First-principles data

PBEsol ΔSCF on r2SCAN+rVV10 geometries predicts that an O atom (in O2; bonded to O; accepting an H bond from N) of reacted O3 (split into H2NO (with NH2 from the slab, with no bond to the surface) and O2 (on Si)) on α-cristobalite SiO2(101) with 4.9 NH2 per nm² (coverage 0.61 per nm²) (remark: not checked against measurements; one of several forms of this termination; the surface is metastable, as it has a lower form; other products may be lower; less sure, as electrons probably drifted into a level that the hole pulls down) has an O 1s chemical shift relative to O with 2 O neighbors in gas-phase O3 of -10.46 eV. r²SCAN predicts that Zr on Hf's site next to interstitial N in monoclinic HfO2 (P21/c) (charge +3) (remark: such values missed their lab check) has an initial-state O 1s core-level shift ΔE_B with respect to the perfect crystal for the atom at 2.3 Å from the defect centre of 0.39 eV, an initial-state O 1s core-level shift ΔE_B with respect to the perfect crystal for the atom at 3.3 Å from the defect centre of 1.13 eV, an initial-state O 1s core-level shift ΔE_B with respect to the perfect crystal for the atom at 3.4 Å from the defect centre of 1.02 eV and an initial-state O 1s core-level shift ΔE_B with respect to the perfect crystal for the atom at 3.7 Å from the defect centre of 0.56 eV.